Computed values

Within DFT (PBE), Sr4Se3O in Pm-3m is found to have a ΔH_f of -2.0 eV/atom. TaNbMo₂ in P2/m was studied in DFT (PBEsol), where its ΔH_f equals -0.1 eV/atom. WGe₂Ru in Fm3̄m was studied in DFT (PBEsol), where its ΔH_f equals 0.1 eV/atom. NiCuAl₃ in P3m1 was studied in DFT (PBE), where its ΔH_f equals -0.4 eV/atom. Ca₃NSb in Pm3̄m was studied in DFT (PBEsol), where its ΔH_f equals -1.2 eV/atom. Ti₂CuAl in I4/mmm was studied in DFT (PBE) (remark: doubtful: it includes the strain energy of another functional's geometry), where its ΔH_f equals -0.2 eV/atom. HfNb₂C in P6₃/mmc was studied in DFT (PBEsol), where its ΔH_f equals -0.3 eV/atom. Within SCAN, Cr3Si-type Ta₃Si (remark: doubtful: it includes the strain energy of another functional's geometry) is found to have a ΔH_f of -0.3 eV/atom. Measurements on Ta3Si (P42/n) find a formation enthalpy of -37 kcal/mol, or -0.401 eV/atom (298 K). HgZn₂SeTe₂ in I4̄m2 was studied in DFT (PBEsol), where its ΔH_f equals -0.4 eV/atom. Within PET-OMAD-S (machine-learned potential), In₂AlP₂As in I4̄m2 is found to have a ΔH_f of -0.3 eV/atom. Within DFT (PBEsol), TaMoN2 in P-6m2 is found to have a ΔH_f of -0.9 eV/atom. Within DFT (LDA), TiPdGe in F4̄3m is found to have a ΔH_f of -0.7 eV/atom.